## Pd6As2Se in C2/m
r2SCAN meta-GGA results
atomic volume: 16 Å^3/atom